| compound | system | theory | remark | result |
|---|---|---|---|---|
| gaseous TaF3(OH) | name: trifluoro(hydroxo)tantalum | r²SCAN-D4//ωB97X-D3(BJ) | not checked against measurements | ionisation energy (vertical) 8.39 eV; adiabatic ionization energy 6.92 eV; vertical electron affinity (VEA) 0.62 eV; EA (adiabatic) 1.27 eV; vertical electron detachment energy of the anion 1.95 eV |
| gaseous BeS | name: beryllium monosulfide | r²SCAN-D4//ωB97X-D3(BJ) | not checked against measurements | ionisation energy (vertical) 9.19 eV; adiabatic ionization energy 9.04 eV; vertical electron affinity (VEA) 2.38 eV; EA (adiabatic) 2.47 eV; vertical electron detachment energy of the anion 2.51 eV |
| gaseous C2H3Cl | name: chloroethylene | PBE0-D3(BJ)//ωB97X-D3(BJ) | - | ionisation energy (vertical) 9.94 eV; adiabatic ionization energy 9.68 eV |
| gaseous NbO2(OH) | name: hydroxodioxoniobium | r²SCAN-D4//ωB97X-D3(BJ) | not checked against measurements | ionisation energy (vertical) 10.30 eV; adiabatic ionization energy 9.92 eV; vertical electron affinity (VEA) 1.80 eV; EA (adiabatic) 2.00 eV; vertical electron detachment energy of the anion 2.08 eV |